First-principles data

When Ti substituting for Hf in HfZrAsP (P-3m1) (1 in 8) is calculated with r2SCAN meta-GGA, the ΔE_sub is 0.34 eV.
When a Nb atom occupying a vanadium lattice site in VIr6Rh (P4/mmm, #123) (site fraction 1/4) is calculated with HSE06 hybrid DFT, the ΔE_sub is -0.37 eV.
We ran HSE06 hybrid DFT on an As atom occupying a N lattice site in MgCN2 (R-3m, #166) (site fraction 1/32) (remark: doubtful: it includes the strain energy of another functional's geometry) and found that its ΔE_sub is 4.36 eV.
We ran r2SCAN meta-GGA on a Hf atom occupying a Ta lattice site in Ta2Si (I4/mcm, #140) (site fraction 1/16) and found that its ΔE_sub is -0.19 eV.
We ran HSE06 hybrid DFT on an As atom occupying a Te lattice site (site 3 of 7) in Cd5Hg2Te7 (Cm, #8) (site fraction 1/21) and found that its ΔE_sub is 1.74 eV.
We ran optPBE-vdW on Pd substituting for Ag in Ti2Ag (I4/mmm) (1 in 9) and found that its ΔE_sub is -1.06 eV.
We ran SOGGA on a W atom occupying a Ti lattice site (site 2 of 3) in Ti5Pd (Cmmm, #65) (site fraction 1/20) (remark: doubtful: it includes the strain energy of another functional's geometry) and found that its ΔE_sub is 0.31 eV.
When Se substituting for S in HgIn4P4S (R3m) (1 in 4) is calculated with GGA-PBEsol, the ΔE_sub is 0.08 eV.
When a Ge atom occupying a Si lattice site (site 3 of 3) in Ca4Au5Si3 (Cm, #8) (site fraction 1/9) is calculated with HSE06 hybrid DFT, the ΔE_sub is -0.18 eV.
We ran PET-MAD-S 1.6 (machine-learned potential) on a N atom occupying a B lattice site in alpha-MoB2 (site fraction 1/16) and found that its ΔE_sub is 1.67 eV.
We ran HSE06 hybrid DFT on Se substituting for C in rhombohedral graphite (C) (R-3m) (1 in 50) (remark: doubtful: it includes the strain energy of another functional's geometry) and found that its ΔE_sub is 5.36 eV.
We ran r2SCAN meta-GGA on a Ni atom occupying a Fe lattice site in FePd6In (P4/mmm, #123) (site fraction 1/4) and found that its ΔE_sub is 0.87 eV.
We ran r2SCAN meta-GGA on a Ta atom occupying a Bi lattice site in rhombohedral BiAlO3 (site fraction 1/8) (remark: doubtful: two programs disagree under PBEsol) and found that its ΔE_sub is 0.14 eV.
When a Ge atom occupying a Si lattice site in Mg2Pd3Si (R-3m, #166) (site fraction 1/4) is calculated with r2SCAN meta-GGA, the ΔE_sub is 0.36 eV.
When Co substituting for Al (site 1 of 3) in Cu3GaAl2Se6 (C2) (1 in 8) is calculated with r2SCAN meta-GGA, the ΔE_sub is 1.83 eV.
When a Ni atom occupying a Pt lattice site in YPt2Cu (P4/mmm, #123) (site fraction 1/16) is calculated with r2SCAN meta-GGA, the ΔE_sub is 1.44 eV.
We ran MACE-MPA-0+D3(BJ) (machine-learned potential) on P substituting for S in Ag3VSSe3 (R3m) (1 in 4) and found that its ΔE_sub is 1.37 eV.
We ran r2SCAN+SOC on a substitutional Hf dopant in face-centered cubic Zr (site fraction 1/27) and found that its ΔE_sub is 0.09 eV.
We ran r2SCAN+SOC on a S atom occupying a Ge lattice site in GeAs2Te4 (R-3m, #166) (site fraction 1/4) (remark: doubtful: it includes the strain energy of another functional's geometry) and found that its ΔE_sub is 1.19 eV.
When a Zn atom occupying an Al lattice site in YGaAl2 (P4/mmm, #123) (site fraction 1/16) is calculated with r2SCAN meta-GGA, the ΔE_sub is 0.02 eV.
We ran rev-vdW-DF2 on Sn substituting for Zr in ZrS (I41md) (1 in 18) (remark: doubtful: it includes the strain energy of another functional's geometry) and found that its ΔE_sub is 4.08 eV.
We ran GGA-PBEsol on a Mg atom occupying a Ru lattice site in WC-type RuB (site fraction 1/18) and found that its ΔE_sub is 2.54 eV.
When a F atom occupying a P lattice site in CdSnP2 chalcopyrite (site fraction 1/16) is calculated with GGA-PBEsol, the ΔE_sub is -1.92 eV.
We ran r2SCAN meta-GGA on a Ba atom occupying a Ca lattice site (next to 6 Au and 2 Pd) in Ca6PdAu5 (C2/m, #12) (site fraction 1/18) and found that its ΔE_sub is 0.48 eV.
When a Sb atom occupying a Ge lattice site (4-fold site) in Sr2ScIr4Ge3 (P-4m2, #115) (site fraction 1/12) is calculated with r2SCAN+D3(BJ)-ATM, the ΔE_sub is -0.43 eV.
We ran r2SCAN meta-GGA on a Ga atom occupying a Si lattice site in HfNi4Si2 (P4_2/mnm, #136) (site fraction 1/8) and found that its ΔE_sub is 1.06 eV.
When a Na atom occupying a Sr lattice site (8-fold site) in SrHfO3 (Cmcm, #63) (site fraction 1/8) is calculated with r2SCAN meta-GGA, the ΔE_sub is 5.17 eV.
We ran GGA-PBEsol on a Sb atom occupying a Sn lattice site in a sheet of ordered Sn0.5Ge0.5Se2 (site fraction 1/4) (remark: doubtful) and found that its ΔE_sub is 0.40 eV.
When a La atom occupying a Hf lattice site in Hf4Co7Ge6 (Im-3m, #229) (site fraction 1/8) is calculated with PET-OMat-S (machine-learned potential), the ΔE_sub is 1.31 eV.
We ran r2SCAN+rVV10 on a Ge atom occupying a Ga lattice site in ordered AgGaS1.5Te0.5 (C2, #5) (site fraction 1/8) (remark: doubtful: it includes the strain energy of another functional's geometry) and found that its ΔE_sub is 2.04 eV.
When a Cu atom occupying a Pt lattice site (8-fold site) in LaPt4Ga6 (P-6m2, #187) (site fraction 1/12) is calculated with r2SCAN meta-GGA, the ΔE_sub is 1.49 eV.
We ran r2SCAN meta-GGA on an Yb atom occupying a Sc lattice site in LiScAuAl (F-43m, #216) (site fraction 1/8) (remark: doubtful) and found that its ΔE_sub is 0.49 eV.